Simulation summary

| Compound | Symmetry | Case | Method | Remark | Result |
|---|---|---|---|---|---|
| (1 0 0) Mn₂B surface | I4/mcm | 10.0 Å thick film | PBEsol | doubtful | WF 3.72 eV |
| (10-10) ScAg₂InO₄ surface | P-3m1 | 5.6 Å thick film | HSE12s | - | calculated smallest valence-to-conduction band gap at the same k-point 3.284 eV |
| K₂NaInBr₄ | P2/m | substitutional Tl on the In site (Tl(In)), site fraction 1/4 | DD-r²SCANH | - | calculated width of the largest electronic gap close to E_F 5.070 eV; calculated HOMO-LUMO gap 5.070 eV |
| (1 1 0) Ti₃V₂N₄ surface | C2/m | 11.1 Å thick film | HSE06 | doubtful: it includes the strain energy of another functional's geometry | surface energy per unit area 3.16 J/m^2 |